Computed values

At the r²SCAN level, Ti2GeO6 (space group P-31m) shows a formation energy of -2.69 eV per atom.
At the r²SCAN level, SnTi<sub>5</sub> (space group Cmmm, #65) shows a formation energy of -0.21 eV per atom.
At the r2SCAN+rVV10 level, Bi<sub>3</sub>AsTe<sub>6</sub> (space group R3m, #160) shows a formation energy of -0.18 eV per atom.
At the r²SCAN level, SrZrTeO6 (space group P312) shows a formation energy of -2.53 eV per atom.
At the r²SCAN level, PtAu5 (space group C2/m) shows a formation energy of 0.01 eV per atom.
According to r²SCAN, VTiN (space group P4/nmm, #129) has a formation energy of -1.35 eV per atom.
At the r²SCAN level, Cu2ZnSiSe4 (space group Pmn21) shows a formation energy of -0.49 eV per atom.
According to r2SCANh, CrSc<sub>7</sub>Au<sub>8</sub>S<sub>16</sub> (space group R-3m, #166) has a formation energy of -1.35 eV per atom.
According to r2SCAN+rVV10, Ga<sub>2</sub>SrTe<sub>2</sub>Se<sub>2</sub> (space group Cccm, #66) has a formation energy of -1.02 eV per atom.
According to r²SCAN, Y5Pt2O12 (space group C2/m) has a formation energy of -2.80 eV per atom.
At the r²SCAN level, MnV<sub>6</sub>Ge (space group Pm-3, #200) shows a formation energy of -0.23 eV per atom.
At the HSE level, CdMn16Cr7O32 (space group P1) shows a formation energy of -2.06 eV per atom.
At the r2SCAN+U level, Mo<sub>7</sub>CrCa<sub>8</sub>Ba<sub>8</sub>F<sub>56</sub> (space group P1, #1) shows a formation energy of -3.66 eV per atom.
According to r2SCAN+rVV10, HgTeI (space group C2/m, #12) has a formation energy of -0.23 eV per atom.
According to r²SCAN, Ga<sub>3</sub>Ca<sub>3</sub>Si<sub>2</sub> (space group Cmcm, #63) has a formation energy of -0.55 eV per atom.
According to r²SCAN, K3Zn2F7 (space group I4/mmm) has a formation energy of -2.86 eV per atom.
According to r²SCAN, Ti2Co12P7 (space group P-6) has a formation energy of -0.65 eV per atom.
At the r2SCAN+rVV10 level, YNa<sub>5</sub>O<sub>4</sub> (space group Immm, #71) shows a formation energy of -2.01 eV per atom.
According to r²SCAN, Zr<sub>3</sub>Hf<sub>2</sub>N<sub>4</sub> (space group C2/m, #12) has a formation energy of -1.76 eV per atom.
At the r²SCAN level, CoV<sub>3</sub>Hf<sub>2</sub> (space group P6<sub>3</sub>/mmc, #194) shows a formation energy of -0.14 eV per atom.
According to r²SCAN, Ga7Ti(BF4)8 (space group P1) has a formation energy of -2.64 eV per atom.
According to r²SCAN, Sc<sub>4</sub>PS<sub>2</sub> (space group Cmcm, #63) has a formation energy of -1.69 eV per atom.
According to r2SCAN+rVV10, Cd<sub>3</sub>Ag<sub>8</sub>CaSi<sub>4</sub>Te<sub>8</sub>Se<sub>8</sub> (space group C2, #5) has a formation energy of -0.36 eV per atom.
According to r²SCAN, GaCuGeS<sub>4</sub> (space group I-4, #82) has a formation energy of -0.58 eV per atom.
According to r2SCAN+rVV10, Sc<sub>2</sub>YSbTe<sub>3</sub> (space group P2<sub>1</sub>/m, #11) has a formation energy of -1.39 eV per atom.
At the HSE level, HgMnTeO6 (space group P312) shows a formation energy of -1.05 eV per atom.
At the r²SCAN level, TiHoGe (space group P4/nmm, #129) (spin polarisation off) shows a formation energy of -0.78 eV per atom.
According to r²SCAN, Al<sub>3</sub>Zr<sub>5</sub>N (space group P6<sub>3</sub>/mcm, #193) has a formation energy of -0.80 eV per atom.
At the r²SCAN level, Pt7RuN16 (space group R-3) shows a formation energy of 0.39 eV per atom.
According to GGA-PBEsol, Zr<sub>4</sub>BN (space group Imma, #74) has a formation energy of -0.88 eV per atom.
According to r²SCAN, SnSrGeO<sub>5</sub> (space group C2/c, #15) has a formation energy of -2.29 eV per atom.
According to r²SCAN, Ga<sub>4</sub>La<sub>3</sub> (space group R-3, #148) has a formation energy of -0.60 eV per atom.